{"compound": "Si2GeSn", "space_group": "Pmma", "system": "+1.6% uniaxial strain along [100], other dimensions held", "method": "GFN1-xTB (tight binding)", "energy relative to the unstrained cell [meV/atom]": 2.076, "uniaxial stress, positive in tension [GPa]": 1.772}
{"compound": "A-type Lu2O3", "space_group": "P-3m1", "system": "-0.75% biaxial strain in the (0001) plane", "method": "LAK", "energy relative to the unstrained cell [meV/atom]": 1.573, "mean in-plane stress, positive in tension [GPa]": -2.183}
{"compound": "magnesium germanium nitride (MgGeN2)", "space_group": "No. 156", "system": "-0.5% biaxial strain in the (0001) plane", "method": "GGA-PBE", "energy relative to the unstrained cell [meV/atom]": 0.737, "mean in-plane stress, positive in tension [GPa]": -1.544}
{"compound": "silver monofluoride (AgF)", "space_group": "No. 221", "system": "-1% biaxial strain in the (001) plane", "method": "GGA-PBEsol", "energy relative to the unstrained cell [meV/atom]": 1.056, "mean in-plane stress, positive in tension [GPa]": -1.072}
{"compound": "Ti2N2O", "space_group": "No. 36", "system": "-3% uniaxial strain along [001], other dimensions held", "method": "GGA-PBE", "energy relative to the unstrained cell [meV/atom]": 5.964, "uniaxial stress, positive in tension [GPa]": -3.250}
{"compound": "CaMg2As2", "space_group": "P-3m1", "system": "+1.6% biaxial strain in the (0001) plane, other dimensions held", "method": "PET-OMat-S+D3(BJ) (machine-learned potential)", "energy relative to the unstrained cell [meV/atom]": 5.026, "mean in-plane stress, positive in tension [GPa]": 2.146}
{"compound": "B2 CoFe", "space_group": "Pm-3m", "system": "+1% uniaxial strain along [111]", "method": "PET-OMat-S (machine-learned potential)", "energy relative to the unstrained cell [meV/atom]": 1.043, "uniaxial stress, positive in tension [GPa]": 2.870}
{"compound": "stannite Cu2HgSnSe4", "space_group": "No. 121", "system": "+3% shear strain between [100] and [001]", "method": "PET-MAD-S 1.6 (machine-learned potential)", "energy relative to the unstrained cell [meV/atom]": 1.698, "shear stress [GPa]": 0.767}